Simulation summary

crystal & theory & remark & result \\
\hline
amorphous Zr36Hf26Nb23Y15 oxide & r2SCAN+rVV10 & a learned potential made the glass & density 6.455 g/cm³; Young's modulus 129 GPa; mean coordination of the cations 6.56; mean bond length 2.127 Å; formation energy -3.52 eV/atom \\
amorphous Zn76Sn24 oxide & r2SCAN with HSE06's shift & a learned potential made the glass & refractive index at 633 nm 2.093 \\